r2SCAN run on NaCuZrS3 (No. 63), substitutional Mn on the Cu site, 1-in-6 replacement finished: net spin moment of the cell = 4 μB, largest spin moment on one atom = 3.885 μB
PBEsol run on Li2AgBiCl6 (No. 146), neutral Cl-site vacancy (site 1 of 2), 30-atom supercell finished: net spin moment of the cell = 1 μB, largest spin moment on one atom = 0.333 μB
r2SCAN run on Y3TaO7 (No. 63), substitutional Sr on the Y site (8-fold site), 1-in-12 replacement (remark: doubtful: the cell's symmetry or starting geometry may have kept it from a lower structure) finished: net spin moment of the cell = 0.339 μB, largest spin moment on one atom = 0.158 μB
rMS-RPBEl run on Ag2CuVTe4 (No. 111), substitutional Cd on the Cu site, 1-in-4 replacement finished: net spin moment of the cell = 1 μB, largest spin moment on one atom = 0.985 μB
mTASK run on NaLaHf2O6 (No. 44), substitutional Sb on the Hf site, 1-in-8 replacement finished: net spin moment of the cell = 1.001 μB, largest spin moment on one atom = 0.319 μB
r2SCAN run on WZ InP, substitutional Ni on the In site, 1-in-18 replacement (remark: doubtful: the moment doesn't fit the electron count, so bands are partly filled on this k-mesh) finished: net spin moment of the cell = 2.249 μB, largest spin moment on one atom = 1.151 μB
HSE06 run on KTaO3 (No. 221), substitutional Al on the Ta site, 1-in-8 replacement (remark: doubtful) finished: net spin moment of the cell = 0.500 μB, largest spin moment on one atom = 0.082 μB
AK13 run on zinc-blende ZnSe, substitutional Ni on the Zn site, dopant: Ni, 25% finished: net spin moment of the cell = 2 μB, largest spin moment on one atom = 1.308 μB
PBEsol run on SrHOBr (No. 186), substitutional N on the O site, 1-in-8 replacement finished: net spin moment of the cell = 1 μB
PBEsol+SOC run on FrLiWO4 (No. 82), neutral W-site vacancy, 28-atom supercell (remark: doubtful: the cell's symmetry or starting geometry may have kept it from a lower structure) finished: net spin moment of the cell = 5.998 μB, largest spin moment on one atom = 1.218 μB
PBEsol+D3 run on HgB4O7 (No. 31), neutral Hg-site vacancy, 48-atom supercell finished: net spin moment of the cell = 2 μB, largest spin moment on one atom = 0.355 μB
vdW-DF2 run on MgZn2WO6 (No. 146), substitutional Al on the Zn site (3-fold site), 1-in-8 replacement finished: net spin moment of the cell = 0.989 μB, largest spin moment on one atom = 0.237 μB
r2SCAN run on Zn8S3Se3Te2 (No. 156), substitutional As on the Te site (site 1 of 2), 1-in-6 replacement (remark: doubtful) finished: net spin moment of the cell = 0.235 μB, largest spin moment on one atom = 0.033 μB
r2SCAN run on MgTa2N4 (No. 63), neutral N-site vacancy (next to 4 Ta), 42-atom supercell (remark: doubtful) finished: net spin moment of the cell = 0.333 μB, largest spin moment on one atom = 0.018 μB
LDA+U run on post-perovskite MgGeO3 (Cmcm), Mo substituting for Ge, 1 in 6 finished: net spin moment of the cell = 2.001 μB
vdW-DF2 run on HfGe4SiN8 (No. 160), substitutional C on the N site (next to 1 Si), 1-in-32 replacement finished: net spin moment of the cell = 0.998 μB, largest spin moment on one atom = 0.339 μB
r2SCAN+D3(BJ)-ATM run on In2Ge2O7 (Fd-3m), Na substituting for Ge, 1 in 8 finished: net spin moment of the cell = 3 μB, largest spin moment on one atom = 0.283 μB
PBEsol+D3 run on Ga4Te2SeS, neutral Ga vacancy (site 5 of 8) in a sheet, 32-atom cell finished: net spin moment of the cell = 1 μB, largest spin moment on one atom = 0.388 μB
r2SCAN+rVV10 run on FrAg2CuSe2 (C2/m), Ca substituting for Ag, 1 in 8 finished: net spin moment of the cell = 0.951 μB, largest spin moment on one atom = 0.147 μB
TM run on CsNaPbF6 (No. 149), neutral H at an interstitial site, 27-atom supercell finished: net spin moment of the cell = 1 μB, largest spin moment on one atom = 0.291 μB
PBEsol run on Cd5Zn5S8Te2 (No. 1), substitutional Tl on the Cd site (site 5 of 5), 1-in-10 replacement (remark: doubtful: it relaxed to a cell whose proportions differ from the given one's by over 8%) finished: net spin moment of the cell = 0.333 μB, largest spin moment on one atom = 0.063 μB
PBEsol run on moganite (SiO2), substitutional Li on the Si site (site 2 of 2), 1-in-18 replacement finished: net spin moment of the cell = 3 μB, largest spin moment on one atom = 0.606 μB
r2SCAN run on Fr4IrO4 (C2/m), neutral Fr vacancy (6-fold site), 36-atom cell (remark: not the ground state; doubtful) finished: net spin moment of the cell = 11 μB
r2SCAN run on Na2Pd3O4 (No. 71), substitutional Ga on the Pd site (site 2 of 2), 1-in-12 replacement (remark: doubtful: the moment doesn't fit the electron count, so bands are partly filled on this k-mesh) finished: net spin moment of the cell = 0.780 μB, largest spin moment on one atom = 0.159 μB
r2SCAN run on Na2ScAgF6 (R3), neutral F interstitial, 30-atom cell (remark: doubtful) finished: net spin moment of the cell = 1 μB
HSE06 run on TaNbRu5Co (No. 123), substitutional Fe on the Co site, 1-in-4 replacement (remark: doubtful) finished: net spin moment of the cell = 8.265 μB
LDA run on SrIn2I4 (No. 12), substitutional Se on the I site (3-fold site), 1-in-20 replacement (remark: doubtful) finished: net spin moment of the cell = 0.038 μB, largest spin moment on one atom = 0.004 μB
r2SCAN+rVV10 run on CuIn3As2Te2 (No. 115), substitutional Mn on the Cu site, 1-in-4 replacement (remark: doubtful: the moment doesn't fit the electron count, so bands are partly filled on this k-mesh) finished: net spin moment of the cell = 4.75 μB, largest spin moment on one atom = 4.420 μB
r2SCAN+D4 run on ordered Cd0.75Hg0.25Se (No. 6), neutral Hg-site vacancy, 32-atom supercell (remark: doubtful: the moment doesn't fit the electron count, so bands are partly filled on this k-mesh) finished: net spin moment of the cell = 1.246 μB, largest spin moment on one atom = 0.178 μB
PBEsol run on KAgRuF6 (No. 149), neutral interstitial K, 27-atom supercell finished: net spin moment of the cell = 5 μB, largest spin moment on one atom = 1.069 μB
LDA run on stannite Cu2ZnGeS4 (I-42m), Co substituting for Zn, 1 in 4 finished: net spin moment of the cell = 3 μB, largest spin moment on one atom = 2.068 μB
r2SCAN run on tetragonal SrTiO3 (I4/mcm), N substituting for O (6-fold site), 1 in 24 finished: net spin moment of the cell = 1 μB, largest spin moment on one atom = 0.550 μB